Simulation summary

Crystal, Space group, Theory, Result
CsNaAu, I4/mmm, r2SCAN, Na NQCC (absolute value) 3.71 MHz; highest nuclear quadrupole resonance frequency of sodium 1.86 MHz
TcRu, P-6m2, r2SCAN, Ru NQCC (absolute value) 26.3 MHz; highest nuclear quadrupole resonance frequency of ruthenium 7.89 MHz
Cu2NiSiS4, Fmm2, r2SCAN, Ni NQCC (absolute value) 25.3 MHz; highest nuclear quadrupole resonance frequency of nickel 14.4 MHz; principal EFG component Vzz at the Si site 0.35 ×10²¹ V/m²; (Vxx − Vyy)/Vzz at the Si site 0.95
InGaS2, I4/mcm, r2SCAN, Ga NQCC (absolute value) 10.4 MHz; highest nuclear quadrupole resonance frequency of gallium 5.20 MHz; principal EFG component Vzz at the S site -7.06 ×10²¹ V/m²; (Vxx − Vyy)/Vzz at the S site 0.87; S NQCC (absolute value) 11.8 MHz; highest nuclear quadrupole resonance frequency of sulfur 6.62 MHz